## bixbyite In2O3, molybdenum substitutional on indium adjacent to a vacancy on the indium sublattice (Mo_In–V_In), 6-fold O-coordinated In site (mean distance 2.19 Å) and 6-fold O-coordinated In site (mean distance 2.19 Å), total magnetic moment 1 μB for q = +3 and 0 μB for q = +2
HISS results
remark: one charge is never the lowest (negative U); a lower electronic state was found; such values missed their lab check
vertical optical ionization energy, electron to the conduction band, initial charge state +2: 3.24 eV